Within rev-vdW-DF2, the band of the Si-O stretch of OH bonded to Si (mixed with the motion of the slab's own bonds; the higher in wavenumber of 2 such; 2 modes per cell) at the reacting site after the step O-H* + HfCl4 → O-HfCl3* + HCl on hydroxylated α-cristobalite SiO2(101) (single silanols, 4.9 OH/nm²) (1.6 nm² per periodic cell) (remark: not checked against measurements; the product may have lower forms) is found to have a surface-normal component of the infrared intensity per cell of 2.8 km/mol.